DFT results

According to HSEsol, K2PtC2 in No. 164 has a calculated min. direct gap of 1.540 eV.
According to DFT (PBE), Pb2Se2VO8Cl in No. 4 has a calculated min. direct gap of 1.455 eV.
According to GFN1-xTB (tight binding), ordered WSe1.75Te0.25 in No. 156 has a calculated min. direct gap of 1.568 eV.
At the DFT (r2SCAN) level, HfSnCl6 in P312 (at 3 GPa) shows a calculated min. direct gap of 3.114 eV.